Computed values

Formula & Space group & Functional & Energy of formation [eV/atom] \\
\hline
C16H4F6P2Se2 & No. 2 & r²SCAN+D3(BJ) & -0.3 \\
Ba2TiGeO6 & No. 123 & HSE06 & -2.8 \\